DFT results

compound & space group & functional & result \\
\hline
Ba5 Bi2 P1 & C2/c & r2SCAN+rVV10 & elastic stiffness C44 15.8 GPa; elastic stiffness C55 16.0 GPa; elastic stiffness C66 12.0 GPa; elastic stiffness C15 2.8 GPa; elastic stiffness C25 -4.8 GPa; elastic stiffness C35 4.4 GPa \\
Ba1 Ga1 Ir2 Si1 & P4/nmm & r²SCAN & 5d-projected local density of states at the Fermi level per eV per barium atom 0.31; 5d-projected local density of states at the Fermi level per eV per iridium atom 0.31; 4s-projected local density of states at the Fermi level per eV per gallium atom 0.079; 4p-projected local density of states at the Fermi level per eV per gallium atom 0.20; 3p-projected local density of states at the Fermi level per eV per silicon atom 0.19 \\
Ba4 In1 Sr3 & P4/mmm & r²SCAN & Ba 5p orbital occupancy per atom 6.0; normalized first moment of the occupied Ba 5p projected density of states about E_F -14.61 eV; In 5s orbital occupancy per atom 1.7; normalized first moment of the occupied In 5s projected density of states about E_F -5.00 eV; In 5p orbital occupancy per atom 2.9; normalized first moment of the occupied In 5p projected density of states about E_F -1.00 eV \\
Al2 C1 Te1 & I4̄2d & r²SCAN & pressure coefficient of the band gap dE_g/dP -15.1 meV/GPa; calculated volumetric deformation potential of the energy gap 1.46 eV; calculated rate of change of the minimum vertical gap with the natural logarithm of volume 1.46 eV; B 96.1 GPa \\
Al1 Ge2 La1 Ti1 & I4̄m2 & r²SCAN & E_f -0.68 eV/atom \\
Fr5AgPoO2 & P4/mmm & r2SCAN+rVV10 & calculated bandgap energy 0.76 eV \\
P1 S4 Y1 & I4₁/acd & r²SCAN & E(VB) − E(VB−1) 0.00 eV \\
B2 Ca1 O4 & Cc & r²SCAN & calcium electric field gradient (V_zz) -2.85 ×10²¹ V/m²; asymmetry parameter of the electric field gradient at Ca 0.59; absolute value of the nuclear quadrupole coupling constant of calcium 2.81 MHz; highest Ca NQR frequency 0.580 MHz \\
Nb12PtSn3 & Pmmm & r²SCAN & unscreened free-carrier plasma energy ħω_p 2.31 eV; unscreened plasma energy (minimum over polarisation directions) 1.85 eV; first (lowest) plasmon energy 19.56 eV; −ε′/ε″ (633 nm) 0.16; solar absorptance of an opaque sample 36 %; luminous transmittance of a 10 nm thick film 16 % \\
Ca5Cu2Rh2O12 & P1 & r2SCAN+U & magnetization M 0.00 μ_B/atom \\
Co1 O8 P2 Ti1 & P1 & r2SCAN+U & mean Bader charge on cobalt atoms 1.52 e; mean Bader charge on titanium atoms 2.48 e; mean Bader charge on phosphorus atoms 3.90 e; mean Bader charge on oxygen atoms -1.48 e \\
Cu4 Hf3 & I4/mmm & r²SCAN & ε_1 at 633 nm 6.2; imaginary relative permittivity (2nk) at 633 nm 23 \\